Relaxed structures from a DFT study of an O vacancy near the interface of Al2O3 on Si(001)

They can include metastable forms and reference structures, such as a clean host or a free molecule. Learned potentials proposed many of the starting structures, and made any amorphous part.

A periodic cell (Al54H4O92Si104), relaxed in r2SCAN:
254
Lattice="10.8885 0 0 0 10.8885 0 0.0498 0.3116 31.9149" pbc="T T T"
O 3.997 7.141 0.111
O 9.364 1.431 0.241
Si 0.244 5.34 0.481
Si 6.03 10.433 0.479
Si 10.602 0.436 0.558
Si 8.238 2.566 0.601
Si 2.581 3.225 0.608
Si 5.081 5.982 0.563
Si 7.753 8.773 0.662
Si 3.013 8.297 0.753
Si 1.365 1.584 1.823
Si 9.57 4.145 1.814
Si 1.378 6.964 1.826
Si 6.743 1.372 1.893
Si 6.795 7.004 1.855
Si 9.529 9.685 1.883
Si 4.056 4.383 1.973
Si 4.317 9.716 1.995
Si 8.216 5.594 3.127
Si 2.8 0.212 3.161
Si 5.417 2.857 3.184
Si 10.89 8.294 3.192
Si 8.188 0.148 3.309
Si 0.008 2.867 3.28
Si 2.677 5.665 3.333
Si 5.533 8.302 3.381
Si 6.838 4.23 4.514
Si 1.404 9.699 4.511
Si 9.548 1.514 4.644
Si 4.078 1.55 4.612
Si 1.349 4.247 4.648
Si 9.529 6.949 4.576
Si 4.093 6.982 4.668
Si 6.876 9.673 4.704
Si 0.05 0.14 5.939
Si 5.483 5.577 5.937
Si 5.458 0.177 5.977
Si 2.726 2.889 5.99
Si 8.175 2.9 5.954
Si 10.882 5.614 5.982
Si 8.222 8.297 6.015
Si 2.729 8.366 5.964
Si 1.375 1.504 7.34
Si 6.828 1.535 7.339
Si 4.119 4.242 7.318
Si 9.53 4.247 7.342
Si 6.826 6.936 7.339
Si 1.38 6.985 7.328
Si 4.094 9.698 7.342
Si 9.594 9.682 7.332
Si 2.734 0.152 8.71
Si 8.215 0.158 8.68
Si 5.463 2.897 8.694
Si 10.891 2.867 8.694
Si 2.762 5.61 8.672
Si 8.187 5.599 8.716
Si 0.04 8.338 8.708
Si 5.462 8.318 8.688
Si 4.105 1.522 10.035
Si 1.386 4.242 10.024
Si 6.851 9.679 10.037
Si 9.546 1.511 10.094
Si 6.83 4.237 10.074
Si 4.116 6.95 10.071
Si 9.551 6.992 10.051
Si 1.379 9.683 10.098
Si 5.506 0.187 11.368
Si 2.728 2.86 11.386
Si 0.029 5.623 11.373
Si 5.517 5.62 11.448
Si 2.745 8.302 11.43
Si 8.195 8.33 11.441
Si 10.899 0.146 11.481
Si 8.157 2.864 11.45
Si 4.145 4.183 12.702
Si 9.526 4.298 12.717
Si 4.169 9.695 12.682
Si 1.389 1.527 12.813
Si 6.813 1.488 12.849
Si 1.364 6.939 12.793
Si 6.888 6.974 12.861
Si 9.505 9.686 12.863
Si 2.807 5.525 14.019
Si 10.829 2.947 14.069
Si 5.513 8.428 14.115
Si 2.838 10.997 14.072
Si 5.432 2.867 14.179
Si 8.258 5.578 14.24
Si 10.862 8.281 14.183
Si 8.134 0.151 14.292
Si 4.134 6.978 15.274
Si 1.43 4.196 15.379
Si 1.423 9.678 15.389
Si 9.485 1.663 15.538
Si 4.086 1.475 15.576
Si 6.812 4.2 15.551
Si 9.582 6.946 15.705
Si 6.752 9.683 15.739
Si 0.447 0.612 16.435
Si 2.147 2.289 16.588
Si 2.662 8.141 16.638
Si 5.67 5.907 16.661
Si 0.507 5.81 16.773
Si 5.576 0.432 17.116
Si 7.94 2.734 17.059
Si 7.956 8.099 17.055
O 1.562 7.02 17.197
O 6.833 6.902 17.325
O 6.949 1.388 17.532
H 4.869 5.366 17.777
O 3.593 8.721 17.815
H 0.14 0.332 17.869
O 0.421 5.037 18.218
O 2.19 2.358 18.256
O 8.501 8.75 18.428
O 8.274 3.351 18.493
O 5.182 0.377 18.762
Al 1.613 0.86 19.302
Al 1.06 3.635 19.261
O 1.514 10.034 19.299
Al 7.016 0.895 19.424
Al 3.744 8.279 19.474
O 8.781 0.616 19.611
O 2.508 4.677 19.592
O 5.446 7.632 19.619
O 0.347 2.061 19.716
Al 1.174 6.06 19.748
O 5.434 4.711 19.846
O 7.941 5.628 19.87
Al 6.28 6.171 20.03
O 2.265 7.48 20.027
Al 8.655 9.645 19.957
O 10.705 7.221 20.096
Al 7.624 3.789 20.161
O 6.579 2.301 20.34
Al 0.869 8.787 20.367
O 6.913 10.179 20.354
Al 4.436 0.213 20.451
O 2.884 1.05 20.546
Al 9.818 1.613 20.636
Al 3.91 4.428 20.575
O 0.288 4.701 20.589
Al 9.138 6.648 20.712
O 4.292 9.403 20.735
O 10.187 9.635 20.827
Al 6.04 8.713 20.998
O 8.111 8.127 21.119
O 9.079 3.155 21.173
O 4.138 3.042 21.642
O 6.154 6.633 21.793
O 5.222 0.741 21.962
O 3.417 5.486 22.012
O 10.578 0.928 22.062
Al 2.814 1.93 22.08
Al 5.854 2.515 22.097
O 6.94 4.077 22.062
O 1.396 9.2 22.133
Al 10.453 4.457 22.158
O 9.103 5.722 22.255
O 1.513 3.141 22.381
Al 10.659 10.03 22.544
Al 4.696 6.42 22.741
O 6.264 9.149 22.758
O 7.387 1.682 22.904
Al 8.24 8.476 22.922
Al 6.692 10.948 22.917
Al 8.322 3.144 22.973
Al 2.199 4.647 23.017
O 0.736 5.602 23.091
Al 7.254 5.611 23.12
O 4.045 7.911 23.241
O 10.029 8.326 23.235
O 8.405 10.257 23.268
O 2.082 0.961 23.356
Al 2.481 8.673 23.371
Al 0.428 1.836 23.457
O 10.066 3.176 23.459
O 5.33 2.741 23.998
O 5.532 5.561 23.987
Al 10.92 6.986 23.985
O 7.693 7.207 24.026
O 7.968 4.374 24.308
Al 5.033 9.166 24.257
O 10.811 10.851 24.297
O 3.038 4.07 24.433
O 3.285 9.768 24.54
O 5.8 10.825 24.522
O 1.527 7.793 24.59
Al 4.799 4.22 24.762
Al 9.146 10.662 24.848
Al 2.213 0.25 25.005
Al 5.082 1.406 25.098
O 0.836 2.231 25.411
O 10.241 6.193 25.394
O 3.384 1.483 25.528
Al 8.866 5.088 25.602
Al 7.399 7.752 25.718
O 5.681 8.267 25.668
O 8.426 9.342 25.789
O 8.867 1.234 25.95
Al 2.37 3.13 25.892
Al 1.981 8.265 26.269
O 1.547 10.075 26.418
Al 10.253 2.376 26.493
O 4.567 4.409 26.526
O 1.856 4.875 26.499
O 7.738 6.117 26.471
O 5.909 1.996 26.561
O 9.945 4.102 26.63
Al 0.3 5.592 26.915
O 3.451 7.344 26.856
Al 7.493 1.503 27.161
Al 3.329 5.582 27.197
O 0.769 7.396 27.216
Al 5.136 8.055 27.437
O 2.967 2.772 27.565
Al 8.26 9.629 27.558
Al 4.805 2.869 27.713
O 7.251 8.225 27.687
Al 0.582 10.739 27.772
O 10.84 1.514 27.94
O 10.004 9.695 27.963
O 7.171 10.91 28.078
O 8.091 2.627 28.25
Al 7.581 6.533 28.214
O 5.65 6.526 28.337
O 4.768 9.443 28.35
Al 10.68 8.074 28.526
O 9.369 6.955 28.631
O 4.527 1.362 28.834
O 0.442 5.21 28.753
Al 2.774 1.615 28.876
O 1.914 10.966 28.948
O 5.65 3.792 28.983
O 3.261 5.243 29.016
Al 5.529 10.782 29.083
O 7.991 5.177 29.32
Al 7.365 3.551 29.502
Al 5.01 5.363 29.489
Al 9.75 5.439 29.635
Al 10.739 2.315 29.718
Al 1.756 4.506 29.709
O 1.689 2.721 29.781
O 0.729 8.625 29.801
Al 1.398 10.048 30.406
O 5.829 10.867 30.801
O 0.254 0.467 30.91
O 5.522 5.591 31.092
O 10.318 6.119 31.136
O 7.491 3.223 31.179
H 8.189 8.695 31.183
H 3.485 2.943 31.458
O 1.622 4.692 31.618
O 2.54 9.701 31.607

A periodic cell (Al54H4O92Si104, charge +1, net moment 1 μB), relaxed in r2SCAN:
254
Lattice="10.8885 0 0 0 10.8885 0 0.0498 0.3116 31.9149" pbc="T T T"
O 9.524 1.552 0.121
O 4.031 7.146 0.09
Si 0.246 5.35 0.532
Si 6.055 10.429 0.47
Si 10.643 0.447 0.573
Si 8.327 2.601 0.6
Si 2.588 3.238 0.595
Si 5.108 5.985 0.558
Si 7.773 8.768 0.644
Si 3.05 8.298 0.745
Si 6.803 1.376 1.847
Si 1.415 1.577 1.827
Si 1.414 6.975 1.83
Si 9.607 4.151 1.875
Si 6.825 6.999 1.85
Si 9.541 9.693 1.864
Si 4.077 4.387 1.959
Si 4.349 9.715 1.992
Si 8.237 5.606 3.148
Si 2.842 0.207 3.168
Si 5.462 2.858 3.152
Si 0.031 8.312 3.183
Si 8.216 0.158 3.3
Si 0.053 2.853 3.301
Si 2.707 5.665 3.334
Si 5.562 8.297 3.377
Si 6.859 4.23 4.515
Si 1.432 9.704 4.513
Si 4.125 1.558 4.599
Si 9.56 6.966 4.575
Si 9.576 1.509 4.65
Si 1.387 4.248 4.655
Si 4.122 6.982 4.669
Si 6.903 9.675 4.695
Si 0.077 0.137 5.945
Si 5.507 5.577 5.939
Si 5.489 0.178 5.972
Si 2.768 2.888 5.987
Si 8.199 2.9 5.952
Si 0.021 5.618 5.978
Si 8.249 8.305 6.014
Si 2.755 8.366 5.962
Si 1.406 1.507 7.335
Si 6.855 1.536 7.338
Si 4.146 4.243 7.323
Si 9.554 4.252 7.337
Si 6.851 6.939 7.334
Si 1.405 6.986 7.328
Si 4.12 9.701 7.336
Si 9.619 9.683 7.336
Si 2.758 0.152 8.708
Si 8.239 0.159 8.681
Si 0.028 2.87 8.687
Si 5.488 2.896 8.695
Si 2.785 5.61 8.673
Si 8.209 5.6 8.713
Si 0.063 8.336 8.709
Si 5.485 8.319 8.684
Si 4.126 1.522 10.035
Si 1.407 4.243 10.023
Si 6.871 9.679 10.035
Si 9.569 1.515 10.091
Si 6.853 4.239 10.072
Si 4.138 6.953 10.069
Si 9.572 6.991 10.051
Si 1.401 9.685 10.096
Si 5.525 0.186 11.367
Si 2.747 2.859 11.385
Si 8.178 2.864 11.448
Si 0.048 5.621 11.372
Si 5.536 5.619 11.445
Si 2.763 8.301 11.428
Si 8.213 8.329 11.439
Si 0.03 0.146 11.477
Si 4.162 4.184 12.7
Si 9.543 4.298 12.716
Si 4.186 9.695 12.68
Si 1.404 1.527 12.812
Si 6.831 1.488 12.847
Si 1.381 6.939 12.79
Si 6.904 6.973 12.86
Si 9.521 9.687 12.859
Si 2.822 5.524 14.018
Si 10.842 2.946 14.069
Si 5.526 8.425 14.112
Si 2.853 10.996 14.069
Si 5.448 2.866 14.177
Si 8.272 5.577 14.238
Si 10.874 8.28 14.179
Si 8.149 0.149 14.29
Si 4.146 6.976 15.275
Si 1.442 4.197 15.376
Si 1.436 9.676 15.382
Si 9.496 1.662 15.538
Si 4.096 1.477 15.571
Si 6.826 4.2 15.551
Si 9.592 6.947 15.701
Si 6.762 9.681 15.734
Si 0.462 0.61 16.427
Si 2.157 2.289 16.584
Si 2.668 8.138 16.636
Si 5.681 5.904 16.662
Si 0.514 5.809 16.769
Si 5.581 0.429 17.108
Si 7.948 2.729 17.061
Si 7.962 8.097 17.051
O 1.57 7.017 17.197
O 6.839 6.901 17.331
O 6.952 1.385 17.53
H 4.882 5.36 17.779
O 3.59 8.721 17.819
H 0.159 0.332 17.863
O 0.419 5.037 18.217
O 2.184 2.354 18.254
O 8.499 8.746 18.429
O 8.276 3.334 18.504
O 5.186 0.374 18.758
Al 1.602 0.851 19.288
Al 1.054 3.627 19.251
O 1.501 10.025 19.306
Al 7.01 0.891 19.417
Al 3.728 8.273 19.476
O 8.775 0.608 19.61
O 2.499 4.668 19.596
O 5.429 7.617 19.63
O 0.342 2.055 19.717
Al 1.163 6.05 19.747
O 5.428 4.692 19.855
O 7.932 5.612 19.876
Al 6.27 6.157 20.029
O 2.253 7.471 20.036
Al 8.645 9.64 19.952
O 10.694 7.21 20.102
Al 7.614 3.778 20.162
O 6.574 2.287 20.35
Al 4.428 0.211 20.439
Al 0.854 8.776 20.366
O 6.907 10.177 20.361
O 2.873 1.042 20.539
Al 9.812 1.606 20.631
Al 3.899 4.414 20.575
O 0.278 4.688 20.588
Al 9.126 6.636 20.711
O 4.283 9.402 20.73
O 10.17 9.621 20.833
Al 6.026 8.713 20.986
O 8.094 8.114 21.116
O 9.074 3.145 21.189
O 4.122 3.031 21.652
O 6.149 6.605 21.799
O 5.205 0.733 21.964
O 3.402 5.465 22.02
O 10.566 0.916 22.061
Al 2.797 1.915 22.072
Al 5.84 2.505 22.096
O 6.928 4.06 22.07
O 1.374 9.191 22.138
Al 10.436 4.432 22.15
O 9.093 5.712 22.264
O 1.494 3.123 22.392
Al 10.64 10.019 22.542
Al 4.683 6.403 22.735
O 6.244 9.138 22.752
O 7.366 1.672 22.926
Al 8.224 8.465 22.911
Al 6.673 10.938 22.908
Al 8.306 3.131 22.98
Al 2.181 4.629 23.019
O 0.716 5.578 23.094
Al 7.235 5.599 23.109
O 4.027 7.894 23.226
O 10.01 8.319 23.244
O 8.384 10.246 23.266
O 2.072 0.958 23.368
Al 2.463 8.647 23.359
Al 0.408 1.818 23.456
O 10.049 3.158 23.481
O 5.306 2.737 24.015
O 5.512 5.558 23.997
Al 10.891 6.961 23.969
O 7.676 7.198 24.022
Al 5.013 9.157 24.23
O 7.939 4.366 24.315
O 10.782 10.859 24.306
O 3.005 4.073 24.464
O 3.274 9.748 24.519
O 5.786 10.814 24.524
O 1.507 7.762 24.582
Al 4.774 4.219 24.765
Al 9.115 10.663 24.841
Al 2.232 11.12 24.992
Al 5.088 1.4 25.112
O 10.223 6.171 25.393
O 0.828 2.214 25.451
O 3.384 1.464 25.558
Al 8.834 5.087 25.595
Al 7.361 7.759 25.693
O 5.64 8.256 25.652
O 8.4 9.337 25.788
Al 2.359 3.107 25.906
O 8.852 1.23 25.977
Al 1.951 8.218 26.252
O 1.553 10.033 26.399
Al 10.236 2.369 26.494
O 4.55 4.409 26.539
O 7.734 6.142 26.482
O 5.919 2.005 26.581
O 9.905 4.088 26.633
O 1.818 4.839 26.565
Al 0.251 5.545 26.91
O 3.416 7.328 26.863
Al 7.499 1.518 27.2
Al 3.304 5.57 27.206
O 0.731 7.348 27.222
Al 5.102 8.076 27.422
Al 8.232 9.627 27.547
O 2.967 2.775 27.587
Al 4.808 2.882 27.715
O 7.171 8.254 27.67
Al 0.597 10.73 27.711
O 9.999 9.732 27.922
O 10.82 1.48 27.95
O 7.167 10.916 28.097
Al 7.503 6.575 28.2
O 8.11 2.623 28.315
O 5.599 6.535 28.342
O 4.724 9.465 28.337
Al 10.665 8.137 28.473
O 9.277 7.143 28.692
O 0.279 5.147 28.821
O 4.538 1.378 28.857
Al 2.795 1.618 28.882
O 1.902 10.983 28.927
O 5.643 3.818 28.992
O 3.202 5.236 29.035
Al 5.525 10.778 29.081
O 8.012 5.223 29.278
Al 7.354 3.604 29.503
Al 4.959 5.376 29.503
Al 1.688 4.495 29.71
Al 9.674 5.712 29.664
Al 10.843 1.968 29.756
O 1.633 2.697 29.779
O 0.748 8.608 29.754
Al 1.445 10.006 30.368
O 5.837 10.857 30.793
O 0.28 0.443 30.879
O 5.543 5.589 31.082
O 7.644 3.345 31.167
O 10.265 6.118 31.213
H 8.213 8.695 31.164
H 3.467 2.985 31.407
O 1.569 4.674 31.606
O 2.563 9.692 31.587

A periodic cell (Al54H4O92Si104, charge +2), relaxed in HSE06:
254
Lattice="10.8885 0 0 0 10.8885 0 0.0498 0.3116 31.9149" pbc="T T T"
O 4.186 7.073 0.056
Si 8.595 2.573 0.4
Si 0.325 5.406 0.546
Si 5.247 5.92 0.542
Si 6.159 10.416 0.453
Si 2.651 3.273 0.59
Si 3.214 8.273 0.601
Si 7.873 8.763 0.639
Si 10.85 0.377 0.702
Si 7.005 1.389 1.707
Si 9.727 4.128 1.833
Si 1.543 7.029 1.774
Si 6.934 6.98 1.833
Si 1.549 1.606 1.894
Si 4.432 9.7 1.933
Si 9.591 9.706 1.912
Si 4.178 4.377 1.953
Si 5.619 2.847 3.074
Si 8.338 5.578 3.116
Si 2.967 0.189 3.169
Si 0.151 8.328 3.163
Si 8.291 0.193 3.298
Si 0.136 2.857 3.313
Si 2.801 5.689 3.297
Si 5.639 8.286 3.333
Si 6.953 4.226 4.488
Si 9.667 6.958 4.531
Si 1.528 9.713 4.509
Si 4.271 1.556 4.552
Si 1.481 4.275 4.628
Si 4.209 6.987 4.649
Si 9.659 1.518 4.657
Si 6.966 9.682 4.656
Si 0.164 0.14 5.932
Si 2.876 2.891 5.927
Si 8.277 2.907 5.946
Si 5.591 5.574 5.908
Si 2.841 8.365 5.95
Si 5.577 0.175 5.961
Si 0.109 5.626 5.96
Si 8.335 8.306 5.956
Si 1.501 1.521 7.295
Si 6.933 1.537 7.325
Si 4.226 4.245 7.291
Si 9.634 4.263 7.317
Si 6.934 6.947 7.293
Si 1.484 6.991 7.312
Si 4.196 9.708 7.32
Si 9.692 9.68 7.304
Si 2.859 5.607 8.646
Si 2.828 0.158 8.684
Si 8.314 0.155 8.655
Si 0.11 2.874 8.653
Si 5.555 2.895 8.673
Si 8.279 5.609 8.686
Si 0.129 8.338 8.686
Si 5.561 8.318 8.653
Si 4.188 1.527 10.016
Si 1.476 4.247 9.998
Si 6.915 4.246 10.042
Si 4.205 6.957 10.037
Si 9.634 6.997 10.029
Si 6.939 9.68 10.008
Si 9.64 1.519 10.056
Si 1.461 9.693 10.068
Si 5.585 0.183 11.338
Si 0.107 5.619 11.342
Si 0.085 0.15 11.449
Si 2.802 2.861 11.367
Si 8.238 2.865 11.411
Si 5.592 5.621 11.416
Si 2.82 8.303 11.393
Si 8.268 8.33 11.416
Si 4.238 9.696 12.648
Si 4.214 4.193 12.678
Si 9.596 4.299 12.683
Si 1.447 1.533 12.79
Si 6.882 1.495 12.813
Si 1.433 6.942 12.758
Si 6.951 6.974 12.832
Si 9.57 9.697 12.83
Si 10.875 2.943 14.049
Si 2.862 5.526 13.994
Si 2.898 11.001 14.03
Si 5.497 2.869 14.15
Si 0.029 8.281 14.139
Si 5.562 8.418 14.086
Si 8.318 5.575 14.201
Si 8.188 0.154 14.259
Si 1.47 4.203 15.348
Si 4.184 6.971 15.261
Si 1.485 9.675 15.333
Si 4.116 1.493 15.533
Si 9.521 1.661 15.522
Si 6.877 4.202 15.523
Si 9.621 6.957 15.658
Si 6.788 9.692 15.695
Si 0.507 0.61 16.369
Si 2.177 2.298 16.562
Si 5.72 5.893 16.638
Si 2.694 8.135 16.608
Si 0.533 5.818 16.731
Si 7.976 8.099 17.003
Si 5.58 0.436 17.066
Si 7.96 2.72 17.055
O 1.583 7.025 17.138
O 6.857 6.916 17.28
O 6.935 1.396 17.501
H 0.211 0.303 17.801
H 4.961 5.323 17.771
O 3.57 8.706 17.829
O 2.169 2.353 18.235
O 0.431 5.053 18.183
O 8.488 8.727 18.395
O 8.262 3.293 18.522
O 5.166 0.389 18.721
Al 1.018 3.624 19.217
Al 1.558 0.845 19.263
O 1.421 10.025 19.32
Al 6.958 0.885 19.382
O 8.716 0.572 19.544
Al 3.669 8.249 19.481
O 0.284 2.054 19.639
O 2.433 4.661 19.649
Al 1.093 6.028 19.75
O 5.358 7.568 19.699
O 5.339 4.67 19.901
O 7.849 5.573 19.901
Al 8.574 9.615 19.907
O 2.181 7.459 20.031
Al 6.194 6.115 20.12
O 10.625 7.172 20.107
Al 7.569 3.75 20.166
Al 0.779 8.749 20.341
O 6.854 10.165 20.325
Al 4.397 0.218 20.405
O 6.543 2.26 20.364
O 2.827 1.027 20.535
Al 9.737 1.609 20.512
O 0.173 4.66 20.539
Al 3.82 4.4 20.631
Al 9.051 6.611 20.716
O 4.234 9.414 20.698
O 10.069 9.53 20.808
Al 5.966 8.734 20.97
O 7.981 8.073 21.115
O 9.017 3.108 21.201
O 4.078 3.002 21.671
O 10.493 0.824 21.89
O 6.077 6.517 21.882
O 5.158 0.716 21.954
Al 2.766 1.893 22.071
Al 5.79 2.482 22.111
O 6.877 4.015 22.115
Al 10.365 4.409 22.111
O 3.318 5.395 22.123
O 1.285 9.171 22.132
O 1.426 3.08 22.299
O 9.033 5.684 22.269
Al 10.526 9.954 22.492
Al 4.606 6.35 22.803
O 6.172 9.131 22.752
Al 8.13 8.44 22.908
Al 6.595 10.93 22.939
O 7.287 1.663 23.004
Al 8.26 3.103 23.007
Al 2.074 4.541 23.078
O 0.637 5.527 23.084
Al 0.293 1.721 23.21
Al 7.152 5.555 23.153
O 3.96 7.869 23.229
O 9.926 8.299 23.248
Al 2.388 8.615 23.335
O 8.318 10.233 23.256
O 1.978 1.03 23.432
O 10.037 3.078 23.462
Al 10.827 6.932 23.945
O 5.134 2.681 24.045
O 7.589 7.18 24.036
O 5.394 5.473 24.069
Al 4.93 9.135 24.223
O 10.702 10.949 24.226
O 7.929 4.349 24.34
O 3.186 9.748 24.471
O 5.666 10.801 24.535
O 2.781 3.928 24.577
O 1.446 7.738 24.567
Al 4.581 4.15 24.803
Al 9.056 10.698 24.83
Al 2.11 11.059 25.008
Al 4.898 1.352 25.133
O 10.194 6.156 25.381
Al 8.795 5.111 25.616
O 3.205 1.416 25.671
Al 7.3 7.791 25.695
O 5.565 8.258 25.66
O 8.336 9.358 25.755
O 8.762 1.163 26.066
Al 2.167 2.979 26.144
Al 1.879 8.218 26.245
O 0.663 1.851 26.407
O 1.461 10.016 26.391
O 7.722 6.197 26.5
O 5.748 1.955 26.597
O 4.474 4.402 26.579
O 9.87 4.16 26.703
O 1.741 4.785 26.685
Al 0.193 5.562 26.931
O 3.348 7.314 26.889
Al 7.334 1.473 27.112
Al 9.818 2.441 27.097
Al 3.24 5.554 27.246
O 0.662 7.343 27.2
Al 5.043 8.088 27.432
Al 8.215 9.701 27.51
Al 0.501 11.113 27.519
O 7.135 8.329 27.653
O 2.952 2.825 27.756
Al 4.758 2.9 27.765
O 9.996 9.862 27.806
O 8.107 2.749 27.983
O 7.111 10.956 28.127
Al 7.509 6.675 28.203
O 4.664 9.483 28.341
O 5.607 6.58 28.381
Al 10.648 8.293 28.376
O 10.345 1.474 28.54
O 9.255 7.308 28.721
O 0.235 5.149 28.908
O 1.76 11.099 28.878
O 4.504 1.388 28.967
Al 2.771 1.641 29.001
O 5.719 3.825 28.955
O 3.221 5.224 29.087
Al 5.489 10.766 29.111
O 8.081 5.309 29.242
Al 7.455 3.68 29.331
Al 4.998 5.377 29.509
Al 1.676 4.504 29.735
Al 9.704 5.91 29.699
O 0.748 8.538 29.704
O 1.53 2.691 29.913
Al 0.086 1.654 30.138
Al 1.591 9.874 30.228
O 5.92 10.82 30.787
O 8.047 3.224 30.872
O 5.662 5.484 31.077
O 0.558 11.089 31.099
H 8.363 8.708 31.174
O 10.276 6.169 31.28
O 2.86 9.544 31.289
H 3.494 3.018 31.374
O 1.615 4.705 31.623
O 10.001 1.917 31.739
